First-principles data

[HISS] 3C-SiC, interstitial nitrogen atom (N_i), net spin 1 μB at charge +2 and 0 μB at charge +1 (remark: the spin is unsure; such values missed their lab check): vertical photoluminescence energy for electron capture at charge +2 = 1.57 eV, vertical excitation energy from the defect level to the CBM, initial charge state +1 = 2.75 eV, vertical optical ionization energy, hole to the valence band, initial charge state +2 = 1.19 eV
[HISS] Si, fluorine–zinc complex (F_i–Zn_Si), net spin 1 μB at charge 0 and 0 μB at charge -1 (remark: such values missed their lab check): vertical photoluminescence energy for electron capture at charge 0 = 0.55 eV, vertical excitation energy from the defect level to the CBM, initial charge state -1 = 1.02 eV, vertical photoluminescence energy for hole capture at charge -1 = 0.40 eV, vertical optical ionization energy, hole to the valence band, initial charge state 0 = 0.87 eV
[r²SCAN] α-Al2O3, vacancy–carbon complex (VO–CO), net spin 0 μB at charge +2 and 1 μB at charge +1, in a metastable form at charge +2 (remark: a lower electronic state was found; such energies were too low in their lab check): vertical photoluminescence energy for electron capture at charge +2 = 2.27 eV, vertical excitation energy from the defect level to the CBM, initial charge state +1 = 6.67 eV, vertical photoluminescence energy for hole capture at charge +1 = 0.48 eV, vertical optical ionization energy, hole to the valence band, initial charge state +2 = 4.88 eV
[HSE] MgO, vacancy on the magnesium sublattice (VMg), net spin 2 μB at charge 0 and 1 μB at charge -1 (remark: such energies were too low in their lab check): vertical photoluminescence energy for electron capture at charge 0 = 4.59 eV, vertical optical ionization energy, hole to the valence band, initial charge state 0 = 1.95 eV
[r²SCAN] monoclinic HfO2 [#14], silicon–niobium complex (SiHf–NbHf), net spin 0 μB at charge +1 and 1 μB at charge 0 (remark: such energies were too low in their lab check): vertical photoluminescence energy for electron capture at charge +1 = 0.36 eV, vertical excitation energy from the defect level to the CBM, initial charge state 0 = 1.99 eV
[r²SCAN] monoclinic ZrO2 [P21/c], Se on O's site, on the O site with 3 Zr neighbours at a mean 2.09 Å, net spin 1 μB at charge +1 and 0 μB at charge 0 (remark: it has rearranged away from the named sites; one charge is never the lowest (negative U); such energies were too low in their lab check): vertical photoluminescence energy for electron capture at charge +1 = 1.78 eV, vertical excitation energy from the defect level to the CBM, initial charge state 0 = 3.69 eV
[r²SCAN] bixbyite Y2O3, nitrogen substituting for oxygen (NO), net spin 2 μB at charge +3 and 1 μB at charge +2 (remark: it has rearranged away from the named sites; one charge is never the lowest (negative U); such energies were too low in their lab check): vertical photoluminescence energy for electron capture at charge +3 = 3.04 eV
[HISS] hexagonal La2O3, vanadium substituting for lanthanum, net spin 1 μB at charge +1 and 2 μB at charge 0 (remark: such values missed their lab check): vertical photoluminescence energy for electron capture at charge +1 = 1.17 eV, vertical excitation energy from the defect level to the CBM, initial charge state 0 = 4.27 eV
[r²SCAN] C [#227], hydrogen–arsenic complex (H_i–As_C), net spin 1 μB at charge +1 and 0 μB at charge 0, in a metastable form at charge +1 (remark: the pair isn't bound at some charges; such energies were too low in their lab check): vertical photoluminescence energy for electron capture at charge +1 = 2.39 eV, vertical excitation energy from the defect level to the CBM, initial charge state 0 = 3.25 eV, vertical photoluminescence energy for hole capture at charge 0 = 1.11 eV, vertical optical ionization energy, hole to the valence band, initial charge state +1 = 1.97 eV
[DD-r²SCAN] anatase TiO2, cobalt substituting for titanium (CoTi), net spin 4 μB at charge -1 and 3 μB at charge -2 (remark: such values missed their lab check): vertical photoluminescence energy for electron capture at charge -1 = 0.61 eV, vertical excitation energy from the defect level to the CBM, initial charge state -2 = 2.32 eV
[HSE] HfZrO4 [Pc], Mg on Hf's site next to a vacancy of O, on the O site with 2 Hf + 1 Zr neighbours at a mean 2.11 Å, net spin 1 μB at charge +1 and 0 μB at charge 0 (remark: one charge is never the lowest (negative U); such energies were too low in their lab check): vertical photoluminescence energy for electron capture at charge +1 = 3.48 eV
[HSE] bixbyite In2O3 [Ia-3], Tc on In's site, on the In site with 6 O neighbours at a mean 2.19 Å, net spin 2 μB at charge +2 and 3 μB at charge +1, in a metastable form at charge +1 (remark: the host also self-traps holes; such energies were too low in their lab check): vertical photoluminescence energy for hole capture at charge +1 = 0.56 eV
[DD-r²SCAN] AlN, hydrogen–beryllium complex (H_i–Be_Al), net spin 1 μB at charge -1 and 0 μB at charge -2 (remark: one charge is never the lowest (negative U); the pair isn't bound at some charges; such values missed their lab check): vertical photoluminescence energy for electron capture at charge -1 = 1.49 eV, vertical excitation energy from the defect level to the CBM, initial charge state -2 = 4.55 eV, vertical photoluminescence energy for hole capture at charge -2 = 2.09 eV, vertical optical ionization energy, hole to the valence band, initial charge state -1 = 5.15 eV
[HSE] Ge, sulfur-vacancy complex (VGe–SGe), net spin 1 μB at charge -1 and 0 μB at charge -2 (remark: less sure for a partly filled level; depends on the cell's size; such energies were too low in their lab check): vertical photoluminescence energy for electron capture at charge -1 = 0.28 eV, vertical excitation energy from the defect level to the CBM, initial charge state -2 = 0.39 eV, vertical photoluminescence energy for hole capture at charge -2 = 0.40 eV, vertical optical ionization energy, hole to the valence band, initial charge state -1 = 0.51 eV
[HISS] GaP, interstitial hydrogen atom (H_i), net spin 0 μB at charge +1 and 1 μB at charge 0, in a metastable form at charge +1 (remark: one charge is never the lowest (negative U); such values missed their lab check): vertical photoluminescence energy for electron capture at charge +1 = 0.67 eV, vertical excitation energy from the defect level to the CBM, initial charge state 0 = 1.55 eV, vertical photoluminescence energy for hole capture at charge 0 = 0.99 eV, vertical optical ionization energy, hole to the valence band, initial charge state +1 = 1.87 eV
[HISS] cassiterite (SnO2), iron substituting for tin (FeSn), net spin 4 μB at charge 0 and 5 μB at charge -1 (remark: such values missed their lab check): vertical photoluminescence energy for electron capture at charge 0 = 1.85 eV, vertical excitation energy from the defect level to the CBM, initial charge state -1 = 3.87 eV, vertical photoluminescence energy for hole capture at charge -1 = 0.18 eV, vertical optical ionization energy, hole to the valence band, initial charge state 0 = 2.20 eV